Computed values

When orthorhombic Al4 Ba1 O7 in #62 is calculated with r²SCAN, the bulk modulus is 39 GPa.
When ScZrZn3 in Cmcm is calculated with r²SCAN, the mean Bader charge (Sc) is 1.39 e, the mean Bader charge (Zr) is 1.37 e and the mean Bader charge (Zn) is -0.92 e.
When tetragonal Ni4 Pt3 V1 in #139 is calculated with r²SCAN, the width of hyperbolic range is 0.00 eV and the mean interband ε2 from 800 to 2500 nm is 83.
When rhombohedral Al1 La1 Pt4 Zn2 in #166 is calculated with r²SCAN, the nearest neighbours (Pt–Al) is 2.48 Å, the nearest neighbours (Pt–Zn) is 2.54 Å and the nearest neighbours (La–Pt) is 3.12 Å.
We ran r²SCAN+rVV10 on triclinic C22H20N2O8 in #2 and found that its shear modulus is 8.5 GPa, its Young's modulus is 22.0 GPa, its Poisson ratio is 0.30, its density is 1.56 g/cm³, its hydrostatic bulk modulus is 15.4 GPa and its universal anisotropy index is 3.5.
When tetragonal Al4 La1 Pd8 in #139 is calculated with r²SCAN, the resistivity times mean free path along worst axis is 15.0 ×10⁻¹⁶ Ω m².
When tetragonal Cu4 Ga3 Sn1 Y2 in #115 is calculated with r²SCAN, the resistivity times mean free path along worst axis is 16.6 ×10⁻¹⁶ Ω m².
We ran r²SCAN on cubic Co in #225 and found that its mean Bader charge (Co) is 0.00 e.
When monoclinic Au2 Ga5 Mg4 in #10 is calculated with r²SCAN, the elastic constant (C44) is 31.8 GPa, the elastic constant (C55) is 31.5 GPa, the elastic constant (C66) is 28.4 GPa, the elastic constant (C15) is -9.8 GPa, the elastic constant (C25) is 1.0 GPa and the elastic constant (C35) is 5.0 GPa.
We ran r²SCAN on orthorhombic B2 Cr1 O6 in #72 and found that its nearest neighbours (B–O) is 1.38 Å and its nearest neighbours (Cr–O) is 1.65 Å.
We ran r²SCAN on La3Sc2Mg3 in Immm and found that its magnetic moment is 0.00 μB per atom.
When orthorhombic As2 In1 K2 Na1 in #72 is calculated with r²SCAN+rVV10, the electrons per atom (filled shells, K 3p) is 6.0, the band centre from the valence band top (filled shells, K 3p) is -14.54 eV, the electrons per atom (filled shells, In 5s) is 1.1, the band centre from the valence band top (filled shells, In 5s) is -5.44 eV, the electrons per atom (filled shells, In 5p) is 1.8 and the electrons per atom (filled shells, As 4s) is 1.7.